Computed values

CGeSi₂ in P4̄m2, tetragonal, [110] axis strained uniaxially by +0.8% | PBEsol | density of states N(E) averaged over approximately E_F ± 0.2 eV 0.213 states/eV per atom | avg. Fermi velocity v_F 5.117 10⁵ m/s
CuIn in P4/mmm, tetragonal | PBEsol | density of states N(E) averaged over approximately E_F ± 0.2 eV 0.359 states/eV per atom | avg. Fermi velocity v_F 11.18 10⁵ m/s
WNbS4, sheet | r2SCAN | density of states N(E) averaged over approximately E_F ± 0.2 eV 0.410 states/eV per atom
FeIrReTi in P4mm, tetragonal | LDA (remark: doubtful) | density of states N(E) averaged over approximately E_F ± 0.2 eV 0.909 states/eV per atom | DOS spin polarization near E_F 7.00 %
CHfNZr in Cm, monoclinic, cell parameters taken from TiHfCN | rev-vdW-DF2 | density of states N(E) averaged over approximately E_F ± 0.2 eV 0.220 states/eV per atom
Cr3Si in Pm-3n | SCAN | density of states N(E) averaged over approximately E_F ± 0.2 eV 0.646 states/eV per atom
CuOPtSe in R3m, rhombohedral | PBEsol | density of states N(E) averaged over approximately E_F ± 0.2 eV 0.637 states/eV per atom
C₄NbTa₂W in P6̄m2, hexagonal, -3% biaxial strain parallel to (0001), zero out-of-plane strain | PBEsol | density of states N(E) averaged over approximately E_F ± 0.2 eV 0.596 states/eV per atom | strain energy 51.11 meV per atom | average in-plane stress (tensile positive) -26.24 GPa